First-principles data

When ZrTaSeTe3 (space group P3m1) is calculated with r2SCAN+D3(BJ), the average DOS within approximately ±0.2 eV of the Fermi level is 0.478 states/eV per atom.

When Hf2GaN (space group R3m) (at 2.5 GPa) is calculated with DFT (LDA), the average DOS within approximately ±0.2 eV of the Fermi level is 0.346 states/eV per atom and the ⟨vF⟩ is 5.057 10⁵ m/s.

We ran HSE06+D3(BJ) on P2Te (space group P21/m) (on the lattice of P2Se) and found that its average DOS within approximately ±0.2 eV of the Fermi level is 0.141 states/eV per atom.

We ran DFT-r2SCAN on SrCuO2 (space group Cmcm) (at 2.5 GPa) and found that its average DOS within approximately ±0.2 eV of the Fermi level is 0.166 states/eV per atom.